| compound | space group | system | method | lattice thermal conductivity (kL) [W/m-K] | κ_lat without phonon-isotope scattering [W/m-K] | lattice thermal conductivity at a grain size of 100 nm [W/m-K] | phonon thermal diffusivity [mm²/s] | volumetric specific heat at constant volume [MJ/(m³ K)] | heat-capacity-weighted anharmonic phonon linewidth as a percentage of frequency |
|---|---|---|---|---|---|---|---|---|---|
| wurtzite-derived cadmium germanium nitride | - | at 300 K | DFT-r2SCAN | 26 | 27 | 6.9 | 11 | 2.33 | 0.74 |
| NiCoFeO4 | #74 | at 300 K | r²SCAN+U | 39 | 40 | 16 | 13 | 3.10 | 0.57 |